Relaxed structures from a DFT study of interstitial Li at the Ga core of the 90° Shockley partial in GaAs (F-43m)

They can include metastable forms and reference structures, such as a clean host or a free molecule. Learned potentials proposed many of the starting structures, and made any amorphous part.

The defect in the dipole's cell (As288Ga288Li, charge +3), relaxed in r2SCAN:
577
Lattice="19.6274 -19.6999 0.0151 21.968 19.6999 -0.0305 0 0 16.0337" pbc="T T T"
Ga 17.996 -12.706 0.006
As 10.98 -10.259 0.016
As 17.967 -10.246 0.01
As 24.877 -10.229 0.004
Ga 20.285 -9.429 0.007
Ga 27.182 -9.433 0
As 20.323 -6.971 0.014
As 27.202 -6.988 0.009
Ga 8.586 -6.153 0.006
Ga 29.504 -6.194 0.025
Ga 15.704 -6.148 0.014
Ga 22.641 -6.148 0.01
As 15.83 -3.687 0.029
As 22.763 -3.689 0.011
As 29.561 -3.74 0.018
Ga 18.195 -2.867 0.018
Ga 25.084 -2.86 0.002
As 3.391 -0.434 0.004
As 18.514 -0.42 0.046
Ga 20.851 0.429 0.009
As 35.446 2.827 -0.002
As 21.143 2.874 0.01
As 14.369 3.012 0.002
Ga 23.479 3.709 0.002
Ga 16.66 3.765 0.016
As 30.603 6.1 0.028
As 16.714 6.195 0.014
As 23.584 6.162 0.002
Ga 32.939 6.949 -0.005
Ga 19.012 6.998 0.004
Ga 25.915 6.969 0.002
As 12.136 9.425 -0.008
As 19.023 9.441 0.006
As 25.945 9.43 -0.005
Ga 14.434 10.218 0.031
Ga 28.27 10.243 0.005
Ga 21.322 10.263 -0.006
As 21.275 12.717 -0.013
As 28.238 12.709 -0.017
Ga 16.69 13.469 -0.009
Ga 23.575 13.532 -0.021
Ga 18.848 16.802 -0.027
Ga 30.589 3.615 0.084
As 14.405 12.653 0.072
Ga 31.873 -3.013 0.218
Ga 13.941 0.641 0.314
As 32.432 -0.624 0.724
Ga 11.619 0.668 1.237
As 34.725 -0.616 1.735
As 12.213 -3.552 1.894
Ga 24.329 0.429 1.941
As 11.001 2.97 1.856
Ga 6.477 3.771 1.922
As 16.98 -16.814 2.004
Ga 19.279 -15.978 2.004
As 19.166 -13.528 2.007
As 26.045 -13.497 1.985
Ga 14.468 -12.747 2.012
Ga 21.467 -12.704 2.003
As 14.465 -10.263 2.011
As 21.437 -10.253 2.008
As 28.31 -10.261 2.001
Ga 30.617 -9.499 2.007
Ga 9.814 -9.412 2.024
Ga 16.799 -9.435 2.017
Ga 23.737 -9.426 2.009
As 30.605 -7.076 2.014
As 16.84 -6.965 2.03
As 23.768 -6.977 2.012
As 9.823 -6.915 2.006
Ga 19.177 -6.152 2.02
Ga 26.073 -6.171 2.008
Ga 12.164 -6.056 1.966
As 4.99 -3.705 2.008
As 19.305 -3.69 2.031
As 26.165 -3.716 2.006
Ga 35.105 -3.034 2.006
Ga 7.311 -2.891 2.033
Ga 21.645 -2.856 2.013
Ga 28.47 -2.93 2.018
Ga 14.664 -2.818 2.005
As 28.79 -0.475 1.952
As 6.897 -0.431 1.98
As 21.97 -0.409 2
Ga 4.516 0.433 1.984
Ga 39.267 0.434 1.962
As 4.229 2.884 1.978
As 17.715 2.879 2.023
As 24.639 2.873 1.994
Ga 34.155 3.571 2.003
Ga 20.029 3.706 2.017
Ga 27.014 3.667 2
Ga 13.243 3.863 1.975
As 27.089 6.135 2.001
As 34.1 6.071 1.991
As 20.128 6.157 2.01
As 13.279 6.267 2.006
Ga 29.437 6.933 2.038
Ga 8.707 7.011 1.956
Ga 15.589 7.005 2.019
Ga 22.439 6.985 2.006
As 15.586 9.434 2.031
As 22.469 9.441 2.001
As 29.46 9.421 2.009
Ga 17.877 10.25 2.012
Ga 24.783 10.256 1.998
As 17.832 12.694 2.008
As 24.747 12.717 1.988
Ga 20.117 13.526 1.994
Ga 27.061 13.532 1.99
As 20.003 15.979 1.978
Ga 22.28 16.816 1.97
As 21.958 19.274 1.969
Ga 32.891 -6.297 2.119
As 15.156 -0.401 2.128
Ga 17.473 0.432 2.076
As 31.71 2.77 2.136
As 32.853 -3.868 2.242
Ga 31.035 0.396 2.455
As 11.516 -0.32 3.677
As 38.073 -0.428 3.904
Ga 27.646 0.405 3.906
Ga 35.687 0.417 3.873
Ga 9.933 3.77 3.898
As 20.44 -16.819 4.005
Ga 22.721 -15.977 4.003
As 15.674 -13.54 4.011
As 22.615 -13.534 4.007
Ga 17.994 -12.714 4.009
Ga 24.9 -12.708 4.001
As 10.979 -10.27 4.022
As 17.969 -10.256 4.014
As 24.865 -10.268 4.009
Ga 27.161 -9.472 4.004
Ga 13.3 -9.398 4.006
Ga 20.286 -9.437 4.012
As 20.326 -6.98 4.017
As 27.159 -7.042 4.012
As 13.321 -6.903 3.991
Ga 29.467 -6.329 4.017
Ga 22.639 -6.151 4.013
Ga 8.655 -6.06 4.015
Ga 15.678 -6.115 4.03
As 29.459 -3.917 4.006
As 36.236 -3.765 4.03
As 22.759 -3.697 4.012
As 15.771 -3.644 4.045
As 8.672 -3.546 4.002
Ga 3.778 -2.893 4.007
Ga 25.075 -2.874 4.006
Ga 11.118 -2.765 3.951
Ga 18.16 -2.848 4.03
As 3.446 -0.431 3.993
As 25.346 -0.422 3.98
Ga 1.117 0.429 3.983
Ga 20.871 0.427 4.035
Ga 7.544 0.655 3.999
As 28.151 2.827 4.027
As 14.275 2.898 3.974
As 21.156 2.875 4.015
As 35.416 2.859 3.991
As 7.611 3.037 3.971
Ga 16.593 3.701 4.021
Ga 23.492 3.704 4.003
Ga 37.751 3.702 3.97
As 9.854 6.205 3.955
As 16.684 6.151 4.022
As 23.596 6.163 4.004
Ga 32.939 6.935 4.004
Ga 12.142 7.029 4.01
Ga 18.989 6.969 4.013
Ga 25.928 6.979 4.002
As 19.014 9.419 4.011
As 25.965 9.448 3.998
As 12.127 9.451 4.016
Ga 14.441 10.202 4.044
Ga 21.312 10.251 4.006
Ga 28.295 10.277 4.006
As 21.271 12.707 3.998
As 28.291 12.762 3.99
Ga 16.689 13.486 4.019
Ga 23.571 13.526 3.991
As 23.452 15.983 3.977
Ga 18.849 16.82 3.974
As 18.511 -0.404 4.097
Ga 13.953 0.444 4.08
Ga 30.572 3.607 4.131
As 30.596 6.092 4.07
As 14.421 12.628 4.083
Ga 31.668 -3.041 4.246
As 31.151 -0.638 4.773
As 28.849 -0.622 5.765
Ga 10.893 0.661 5.778
As 34.775 -0.479 5.921
Ga 39.243 0.425 5.915
As 21.973 19.285 5.945
As 16.96 -16.82 6.007
Ga 19.268 -15.988 6.008
As 19.158 -13.535 6.015
As 26.051 -13.489 6.014
Ga 14.505 -12.704 6.015
Ga 21.461 -12.713 6.014
As 21.429 -10.261 6.018
As 28.314 -10.257 6.005
As 14.482 -10.234 6.006
Ga 30.613 -9.471 6.038
Ga 9.814 -9.415 6.027
Ga 16.812 -9.425 6.016
Ga 23.729 -9.437 6.011
As 16.852 -6.963 6.016
As 23.754 -6.99 6.018
As 30.604 -7.046 6.044
As 9.822 -6.919 6.022
Ga 19.186 -6.151 6.019
Ga 26.059 -6.2 6.017
Ga 12.165 -6.076 6.011
As 26.126 -3.755 6.017
As 5.004 -3.703 6.003
As 19.313 -3.695 6.018
As 12.22 -3.577 6.008
Ga 28.425 -3.026 5.991
Ga 7.327 -2.884 5.985
Ga 21.652 -2.861 6.017
Ga 35.078 -2.941 6.016
As 6.892 -0.418 6.037
As 21.983 -0.415 6.026
Ga 4.524 0.438 5.992
Ga 24.306 0.44 6.004
As 4.244 2.889 5.99
As 17.698 2.875 6.027
As 24.622 2.882 6.014
As 10.986 3.041 5.971
Ga 20.023 3.698 6.014
Ga 26.98 3.696 6.004
Ga 34.234 3.689 6.033
Ga 6.492 3.781 6.026
Ga 13.312 3.793 6.006
As 13.275 6.218 6.009
As 20.127 6.154 6.016
As 27.078 6.155 6.014
As 34.154 6.151 6.007
Ga 8.716 7.01 5.971
Ga 15.582 6.992 6.03
Ga 22.442 6.98 6.008
Ga 29.421 6.961 6.047
As 15.583 9.424 6.047
As 22.472 9.438 6.007
As 29.454 9.439 6.019
Ga 17.88 10.235 6.016
Ga 24.787 10.254 6.003
As 17.843 12.677 6.011
As 24.753 12.716 5.993
Ga 20.12 13.534 5.999
Ga 27.068 13.533 5.991
As 20.007 15.99 5.983
Ga 22.286 16.826 5.98
Ga 32.9 -6.284 6.097
Ga 14.631 -2.781 6.066
Ga 17.31 0.437 6.082
As 31.909 2.823 6.15
As 32.866 -3.853 6.175
As 14.886 -0.322 6.205
Ga 32.55 0.443 6.459
As 10.212 -0.437 7.82
Ga 10.841 -2.86 7.942
As 25.505 -0.42 7.944
Ga 27.9 0.418 7.901
Ga 35.928 0.394 7.874
As 20.436 -16.819 8.008
Ga 22.719 -15.983 8.014
As 15.678 -13.528 8.022
As 22.623 -13.531 8.014
Ga 17.997 -12.705 8.022
Ga 24.899 -12.667 8.012
As 10.98 -10.259 8.035
As 17.967 -10.246 8.024
As 24.879 -10.229 8.014
Ga 13.31 -9.424 8.015
Ga 20.285 -9.429 8.023
Ga 27.183 -9.43 8.008
As 20.322 -6.971 8.028
As 27.202 -6.986 8.021
As 13.351 -6.946 7.995
Ga 29.505 -6.194 8.041
Ga 8.593 -6.145 8.028
Ga 15.699 -6.143 8.021
Ga 22.64 -6.148 8.024
As 36.229 -3.788 8.002
As 8.51 -3.678 8.026
As 15.827 -3.681 8.016
As 22.762 -3.69 8.024
As 29.561 -3.739 8.034
Ga 3.815 -2.872 8.018
Ga 18.191 -2.863 8.025
Ga 25.083 -2.861 8.016
As 3.498 -0.411 8.031
As 18.522 -0.418 8.022
As 38.225 -0.434 7.951
Ga 1.127 0.427 7.992
Ga 20.853 0.43 8.006
As 35.446 2.828 8.014
As 7.642 2.934 8.002
As 21.145 2.876 8.021
As 28.187 2.856 7.985
As 14.384 3.021 8.04
Ga 23.48 3.711 8.016
Ga 37.755 3.715 7.996
Ga 9.88 3.833 8.006
Ga 16.67 3.774 8.037
As 30.602 6.1 8.046
As 9.852 6.248 7.983
As 16.722 6.203 8.035
As 23.585 6.164 8.018
Ga 12.154 7.015 8.017
Ga 19.019 7.005 8.023
Ga 25.916 6.973 8.019
Ga 32.938 6.95 8.013
As 12.139 9.436 8.015
As 19.03 9.448 8.024
As 25.948 9.434 8.013
Ga 28.273 10.248 8.023
Ga 21.328 10.271 8.012
As 21.285 12.726 8.004
As 28.245 12.717 8.006
Ga 16.692 13.472 8.009
Ga 23.587 13.544 7.999
As 23.479 16.003 7.982
Ga 18.849 16.803 7.989
Ga 7.932 0.492 8.059
Ga 30.588 3.615 8.101
Ga 14.438 10.224 8.052
As 14.407 12.657 8.091
Ga 31.872 -3.012 8.235
Ga 13.92 0.643 8.323
As 32.429 -0.623 8.741
Ga 11.699 0.659 9.406
As 34.724 -0.614 9.751
As 12.254 -3.587 9.898
As 16.984 -16.812 10.016
Ga 19.284 -15.978 10.017
As 19.169 -13.527 10.02
As 26.043 -13.482 10.002
Ga 14.468 -12.746 10.029
Ga 21.47 -12.705 10.018
As 14.465 -10.261 10.026
As 21.438 -10.253 10.022
As 28.306 -10.236 10.015
Ga 30.618 -9.49 10.029
Ga 9.815 -9.407 10.043
Ga 16.799 -9.434 10.03
Ga 23.738 -9.425 10.023
As 30.606 -7.068 10.032
As 16.839 -6.964 10.037
As 23.767 -6.976 10.026
As 9.827 -6.909 10.03
Ga 19.177 -6.151 10.034
Ga 26.072 -6.169 10.022
Ga 12.176 -6.077 9.971
As 5.023 -3.675 10.032
As 19.306 -3.689 10.039
As 26.164 -3.714 10.021
Ga 35.106 -3.032 10.023
Ga 21.646 -2.855 10.025
Ga 28.468 -2.93 10.035
Ga 14.694 -2.818 10.006
As 28.787 -0.474 9.97
As 21.969 -0.407 10.006
Ga 4.635 0.439 10.045
Ga 24.329 0.429 9.954
Ga 39.281 0.437 9.964
As 4.232 2.882 10.001
As 17.733 2.88 10.037
As 24.64 2.874 10.009
As 10.985 2.958 9.961
Ga 34.155 3.571 10.02
Ga 20.039 3.711 10.031
Ga 27.014 3.668 10.016
Ga 6.469 3.788 9.981
Ga 13.229 3.855 10.007
As 27.09 6.137 10.017
As 34.101 6.072 10.007
As 20.136 6.162 10.027
As 13.283 6.264 10.036
Ga 8.697 7.043 9.978
Ga 15.591 7.007 10.038
Ga 22.446 6.992 10.023
As 22.476 9.449 10.019
As 29.462 9.424 10.027
Ga 17.88 10.252 10.029
Ga 24.79 10.269 10.016
As 17.836 12.697 10.024
As 24.761 12.731 10.006
Ga 20.121 13.53 10.009
Ga 27.077 13.559 10.011
As 20.008 15.983 9.991
Ga 22.286 16.821 9.983
As 21.978 19.28 9.96
Ga 32.892 -6.292 10.137
Ga 7.337 -2.806 10.058
As 15.23 -0.408 10.093
Ga 17.522 0.428 10.061
Ga 29.437 6.935 10.055
As 15.588 9.436 10.05
As 7.021 -0.342 10.151
As 31.71 2.77 10.153
As 32.854 -3.864 10.26
Ga 31.032 0.397 10.473
As 11.774 -0.37 11.71
Ga 11.16 -2.785 11.935
As 38.079 -0.426 11.908
Ga 27.642 0.406 11.924
Ga 35.692 0.418 11.884
As 20.433 -16.818 12.02
Ga 22.715 -15.979 12.022
As 15.675 -13.539 12.027
As 22.613 -13.533 12.023
Ga 17.996 -12.713 12.024
Ga 24.897 -12.7 12.02
As 10.981 -10.269 12.039
As 17.969 -10.254 12.029
As 24.862 -10.261 12.026
Ga 27.155 -9.46 12.022
Ga 13.303 -9.401 12.026
Ga 20.287 -9.435 12.028
As 20.325 -6.978 12.033
As 27.156 -7.032 12.029
As 13.327 -6.904 12.009
Ga 29.466 -6.324 12.035
Ga 22.639 -6.15 12.03
Ga 15.686 -6.125 12.044
Ga 8.664 -6.023 12.033
As 29.458 -3.913 12.023
As 36.238 -3.763 12.045
As 15.793 -3.654 12.047
As 22.756 -3.695 12.029
As 8.685 -3.504 12.032
Ga 3.773 -2.879 12.017
Ga 18.178 -2.851 12.046
Ga 25.073 -2.874 12.023
As 3.433 -0.422 11.989
As 25.34 -0.422 11.998
Ga 1.114 0.429 11.983
Ga 20.89 0.429 12.048
As 28.149 2.827 12.044
As 14.301 2.89 11.99
As 21.165 2.878 12.03
As 35.418 2.86 12.005
As 7.568 3.028 11.995
Ga 16.601 3.706 12.027
Ga 23.499 3.707 12.019
Ga 37.753 3.703 11.985
Ga 9.848 3.846 11.966
As 16.691 6.154 12.039
As 23.601 6.167 12.021
As 9.848 6.264 11.969
Ga 32.94 6.935 12.021
Ga 12.143 7.041 12.034
Ga 18.994 6.973 12.029
Ga 25.931 6.984 12.019
As 19.016 9.421 12.027
As 12.133 9.461 12.036
As 25.97 9.455 12.015
Ga 21.314 10.254 12.022
Ga 28.3 10.288 12.022
As 21.272 12.709 12.013
As 28.303 12.777 12.008
Ga 16.691 13.489 12.035
Ga 23.571 13.53 12.006
As 23.451 15.985 11.991
Ga 18.852 16.822 11.987
As 18.536 -0.407 12.1
Ga 14.109 0.428 12.072
Ga 30.571 3.607 12.148
As 30.597 6.093 12.087
Ga 14.444 10.209 12.062
As 14.424 12.634 12.1
Ga 8.001 0.635 12.234
Ga 31.668 -3.039 12.263
As 31.15 -0.636 12.791
Ga 10.216 0.664 13.287
As 28.848 -0.621 13.783
As 34.78 -0.478 13.935
Ga 39.236 0.424 13.925
As 10.942 2.938 13.93
As 21.958 19.283 13.946
As 16.956 -16.821 14.023
Ga 19.263 -15.987 14.023
As 19.156 -13.534 14.032
As 26.039 -13.483 14.035
Ga 14.506 -12.703 14.034
Ga 21.46 -12.712 14.029
As 21.428 -10.259 14.035
As 14.483 -10.233 14.028
As 28.307 -10.24 14.025
Ga 9.816 -9.412 14.041
Ga 16.814 -9.425 14.034
Ga 23.728 -9.436 14.031
As 16.853 -6.963 14.037
As 23.753 -6.989 14.037
As 9.824 -6.912 14.035
Ga 19.189 -6.151 14.039
Ga 26.058 -6.199 14.038
Ga 12.174 -6.096 14.039
As 26.125 -3.754 14.036
As 4.985 -3.711 14.013
As 19.316 -3.694 14.042
As 12.226 -3.573 14.043
Ga 28.424 -3.024 14.009
Ga 21.655 -2.86 14.038
Ga 35.08 -2.94 14.032
Ga 7.281 -2.826 14
As 6.713 -0.41 14.024
Ga 4.435 0.431 14.025
Ga 24.303 0.44 14.026
As 4.22 2.889 14.012
As 17.709 2.891 14.04
As 24.622 2.883 14.033
Ga 13.24 3.731 13.997
Ga 20.036 3.702 14.031
Ga 26.98 3.696 14.022
Ga 34.236 3.688 14.049
Ga 6.469 3.786 14.012
As 13.262 6.173 14.018
As 20.13 6.156 14.033
As 27.079 6.156 14.031
As 34.155 6.15 14.023
Ga 8.7 7.031 13.983
Ga 15.563 6.972 14.043
Ga 22.444 6.98 14.025
As 22.471 9.436 14.024
As 29.456 9.441 14.034
Ga 17.873 10.227 14.032
Ga 24.785 10.251 14.019
As 17.838 12.67 14.027
As 24.747 12.711 14.009
Ga 20.115 13.529 14.015
Ga 27.059 13.531 14.003
As 20 15.986 13.998
Ga 22.278 16.824 13.991
Ga 30.611 -9.467 14.054
As 30.604 -7.042 14.061
Ga 32.9 -6.282 14.113
Ga 14.691 -2.819 14.082
As 21.978 -0.413 14.054
Ga 17.407 0.455 14.104
Ga 29.423 6.962 14.063
As 15.577 9.409 14.062
As 32.868 -3.851 14.191
As 14.989 -0.34 14.235
As 31.91 2.823 14.166
Li 12.39 -0.808 14.281
Ga 32.553 0.443 14.475
As 10.149 -0.399 15.651
Ga 27.9 0.418 15.919
Ga 35.93 0.392 15.892
Ga 9.863 3.817 15.923
As 20.422 -16.819 16.03
Ga 22.704 -15.978 16.022
As 15.678 -13.529 16.04
As 22.616 -13.528 16.034
Ga 24.895 -12.668 16.027
Ga 13.309 -9.422 16.037
As 13.351 -6.938 16.03
As 36.228 -3.791 16.019
As 8.475 -3.69 16.019
Ga 3.787 -2.886 16.024
Ga 10.776 -2.823 15.977
As 25.505 -0.42 15.964
As 38.228 -0.434 15.97
Ga 1.059 0.422 16.019
Ga 7.851 0.457 15.963
As 7.627 2.913 15.984
As 28.187 2.856 16.002
Ga 37.754 3.713 16.014
As 9.842 6.234 15.979
Ga 12.145 7.002 16.013
As 23.457 15.989 15.998
